Calculated properties

- a free-standing (001) film of 5 cation layers cut from non-polar orthorhombic (Pbcn) ZrO2, indexed on a 5.0 × 5.6 × 5.2 Å cell, bare: r²SCAN on r²SCAN+rVV10 geometries (remark: not checked against measurements) bulk energy difference ΔE, parent phase minus monoclinic (P21/c) phase 125.9 meV per cation
- a free-standing (112) film of 5 cation layers cut from tetragonal (P42/nmc) HfO2, indexed on a 3.6 × 3.6 × 5.2 Å cell, bare, held to its symmetry: HSE06 on r²SCAN+rVV10 geometries (remark: not checked against measurements) bulk energy difference ΔE, parent phase minus monoclinic (P21/c) phase 154.7 meV per cation
- T-phase (P42/nmc) Hf0.5Zr0.5O2 (110) film with 6 layers of metal ions and vacuum on both sides, Miller indices referred to a 3.6 × 3.6 × 5.2 Å cell, alternating Hf and Zr planes, 2 O replaced by NH per 26 Å² cell on each surface: LDA on r²SCAN+rVV10 geometries (remark: not checked against measurements) bulk energy difference ΔE, parent phase minus monoclinic (P21/c) phase 84.7 meV per cation